Within LAK ΔSCF on r2SCAN geometries, an O atom (of a hydroxyl; neighbours Ga at 1.87 Å (which has 4 O), Zn at 2.09 Å (4 O), Zn at 2.09 Å (4 O); H at 1.000 Å; 1.0 Å from the defect) at interstitial H (charge +1; as a hydroxyl; nearest metals Ga at 2.5 Å, Zn at 2.5 Å, Zn at 2.5 Å, Zn at 2.6 Å and Ga at 3.0 Å) in amorphous InGaZnO₄ (remark: a learned potential made the glass; without the cell's charged background, about 0.2 eV higher per unit of positive charge) is found to have a core-level O 1s binding-energy shift (relative to its element's mean in the defect-free film) of 2.20 eV.